Ti6Bi2As (P31m), neutral As-on-Bi antisite, 27-atom cell
functional: v2-sregTM
density of states within about 0.4 eV of the Fermi energy: 0.938 states/eV per atom

BaCuAlSi2 (I-4m2), Sn substituting for Si, 1 in 10
functional: OFR2
density of states within about 0.4 eV of the Fermi energy: 0.261 states/eV per atom

cubic MgPtIn intermetallic (F-43m, cubic)
functional: WC
density of states within about 0.4 eV of the Fermi energy: 0.432 states/eV per atom

tetragonal SrCa2Zn2 intermetallic (I4/mmm, tetragonal), Zn-site Ni (Ni(Zn)), Ni doping level: 25%
functional: r²SCAN
density of states within about 0.4 eV of the Fermi energy: 0.822 states/eV per atom